- La3Pt2Al9 (Immm): r2SCAN mean ε2 over 800–2500 nm (interband only, no Drude term) 30
- KPu(SO4)2 (P-1): r2SCAN+U heat of formation -2.29 eV atom⁻¹
- KPb2CeBr8 (P2/m): r2SCAN+U shortest Ce–Br distance 2.92 Å, shortest Pb–Br distance 2.95 Å, shortest K–Br distance 3.22 Å
- CaLaPt8B2 (P6/mmm): r2SCAN interband part of Im ε(ω) at a photon energy of 3 eV 15, interband part of Im ε(ω) at a photon energy of 5 eV 5.9
- VCr2Ge (P42/mmc): r2SCAN V_zz(V) -1.43 ×10²¹ V/m², vanadium electric field gradient (EFG) asymmetry parameter 0.38, unsigned quadrupole coupling constant (QCC) of V 1.80 MHz, highest nuclear quadrupole resonance frequency of vanadium 0.380 MHz, V_zz(Cr) 1.57 ×10²¹ V/m², chromium electric field gradient (EFG) asymmetry parameter 0.85
- Pd2Si3 (P6_3/mmc): r2SCAN L* value 73, CIELAB a* 5, CIE b* -1, C* (CIELAB color) 5
- HfZr2Ni3PdAs4 (Pm): r2SCAN number of electrons in occupied 5d states per Hf atom 3.1, hafnium 5d band centre (filled states only, Fermi level at zero) -3.28 eV, number of electrons in occupied 4d states per Zr atom 3.1, zirconium 4d band centre (filled states only, Fermi level at zero) -3.08 eV, number of electrons in occupied 3d states per Ni atom 8.9, nickel 3d band centre (filled states only, Fermi level at zero) -2.27 eV
- SrGaMoO5 (C2/c): r2SCAN+U ⟨V_Bader⟩(Sr) 16.9 Å3, ⟨V_Bader⟩(Ga) 9.0 Å3, ⟨V_Bader⟩(Mo) 9.2 Å3, ⟨V_Bader⟩(O) 14.6 Å3
- ScTiIr2 (P4/mmm): r2SCAN V_zz(Sc) -1.53 ×10²¹ V/m², scandium electric field gradient (EFG) asymmetry parameter 0.00, unsigned quadrupole coupling constant (QCC) of Sc 8.14 MHz, highest nuclear quadrupole resonance frequency of scandium 1.74 MHz, V_zz(Ti) -0.24 ×10²¹ V/m², titanium electric field gradient (EFG) asymmetry parameter 0.00
- DyAl3 (R-3m): r2SCAN free-carrier plasma energy without interband screening 4.27 eV, lowest-energy plasmon 15.04 eV, solar absorptance α_s (opaque) 39 %, luminous transmittance T_lum for a 10 nm thin film 14 %, hyperbolic window width 0.00 eV, mean ε2 over 800–2500 nm (interband only, no Drude term) 35
- Zr3Ga (Pm-3m): r2SCAN density of states at the Fermi level 0.64 per eV per atom
- SrPt2Bi2 (P4/nmm): r2SCAN+rVV10 heat of formation -0.59 eV atom⁻¹